Simulation summary

With GGA-PBEsol, we obtain for Sc2Ta3C4 [C2/m] a volume of 12.5 Å3/atom.

With HSE06 hybrid DFT, we obtain for ScGa₃Al₂P₆ [C222, No. 21] a ρ of 3.198 g/cm3, an average nearest-neighbor distance ⟨dNN⟩ of 2.389 Å, an a-axis lattice constant of 5.537 Å, a b of 16.70 Å, a unit-cell edge length c of 5.549 Å and an average distance from Ga to its 4 nearest neighbors of 2.378 Å.

With MACE-MPA-0 (machine-learned potential), we obtain for Ta3NbRu4 [I4/mmm] a θD^el of 283.4 K.

Calculations on Ba substituting for Sr (site 1 of 2) in Sr8AuN4 [R-3m] (1 in 16) with r2SCAN meta-GGA yield an a-axis lattice constant of 7.731 Å, a unit-cell edge length c of 21.70 Å, an average distance from the impurity site to the 3 nearest atoms of 2.705 Å and a relative change in volume per atom of 0.626 %.

With DFT-LDA, we obtain for the (112̄0) surface of MoNiCu [P6̄m2, No. 187] (10.2 Å thick film) (remark: doubtful: it includes the strain energy of another functional's geometry) a γ_surf of 3.02 J/m².

Calculations on a vanadium-for-Ga substitution in zinc-blende gallium nitride [F4̄3m, No. 216] (1-in-16 replacement) with r²SCAN+D3(BJ) yield a substitution energy E_sub of 0.14 eV.

Calculations on Fe₃As [P6₃/mmc, No. 194] with BEEF-vdW (remark: doubtful: it includes the strain energy of another functional's geometry) yield a formation energy from the elements of -0.02 eV per atom.

Calculations on a neutral Nb-on-Ti antisite (NbTi) (site 4 of 5) in Ti₅NbC₂N₄ [P3m1, No. 156] (pure-element reservoirs, 48-atom supercell) with r²SCAN+D3(BJ)-ATM yield an E_form of 1.49 eV.

With HISS+SOC, we obtain for the (112̄0) surface of ZrMo₂SiC₄ [P3m1, No. 156] (3.4 Å thick film) (remark: doubtful) an electron affinity (EA) of 3.45 eV.

With GGA-PBEsol, we obtain for the neutral Nb vacancy (VNb) in KAl₂NbO₆ [C2/c, No. 15] (pure-element reservoirs, 40-atom supercell) (remark: doubtful: the cell isn't fully relaxed) an E_form of 15.85 eV.

With BEEF-vdW, we obtain for the (100) surface of Sr4PbSe5 [I4/m] (4.9 Å film) an ionization potential (IP) of 4.47 eV.

With r²SCAN+D3(BJ), we obtain for an In-for-Zr substitution (InZr) (site 1 of 2) in HfZrSe₂Te₂ [P3m1, No. 156] (1-in-6 replacement) an a-axis lattice constant of 3.871 Å, a unit-cell edge length c of 26.14 Å, an average distance from the impurity site to the 6 nearest atoms of 2.876 Å and a relative change in volume per atom of 0.649 %.

Calculations on the (110) surface of NbW2Mo [F-43m] (11.2 Å film) with TASK yield a vacuum work function of 4.26 eV.

With GGA-PBEsol, we obtain for Sc₂SbTe [P4/mmm, No. 123] a θD^el of 300.1 K.

Calculations on the (100) surface of triiron aluminide [I4/mmm, No. 139] (4.0 Å thick film) with GGA-PBEsol yield a γ_surf of 2.47 J/m².

With PET-MAD-S 1.6 (machine-learned potential), we obtain for SrAg2SbAs [P4/nmm] a volume of 24.2 Å3/atom.

Calculations on a neutral As-on-Cd antisite in BeCdGe2As4 [I-4] (32-atom cell, from the pure elements) with r²SCAN+rVV10 (remark: doubtful: it includes the strain energy of another functional's geometry) yield an E_form of 2.27 eV.

With mBEEF, we obtain for Cd₅S₃SeTe [Imm2, No. 44] (remark: doubtful) a direction-averaged hole mass mh (harmonic mean) of 0.629 m₀.

Calculations on a sheet of HfSbTe4 [C2/m] (1 layer) with r²SCAN+rVV10 yield a vacuum work function of 5.37 eV.

With DFT-LDA, we obtain for the (100) surface of MgLaAgSi₂ [I4̄m2, No. 119] (4.2 Å thick film) a N(E) within ~0.2 eV of EF of 0.482 states/eV per atom.

With MGGAC, we obtain for the (001) surface of PdSbF₆ [Fm3̄m, No. 225] (12.5 Å thick film) a N(E) within ~0.2 eV of EF of 0.670 states/eV per atom.

Calculations on CsRbLiCdF₆ [F4̄3m, No. 216] with MS0 yield a volume of 15.9 Å3/atom.

With HSEsol, we obtain for the (001) surface of Ta2Pd4Au3 [C2/m] (16.3 Å film) a vacuum work function of 4.91 eV.

Calculations on V₂AgO₆ [P1̄, No. 2] with SevenNet-0 (machine-learned potential) yield an arithmetic mean of the Voigt and Reuss shear moduli of 15.36 GPa, a Hill-averaged Young's modulus of 38.48 GPa, a Poisson's ratio (Hill) of 0.253, a polycrystalline P-wave velocity of 3.480 km/s, a polycrystalline transverse sound velocity of 2.001 km/s and a θD^el of 270.0 K.